Calculated properties

ordered Cu₂Hf₀.₅Zr₀.₅Se₃ (Pm, No. 6)
functional: HSE06+D3(BJ)
remark: doubtful: it includes the strain energy of another functional's geometry
mixing enthalpy with respect to P21/m Cu₂HfSe₃ and P21/m Cu₂ZrSe₃: 0.147 meV atom⁻¹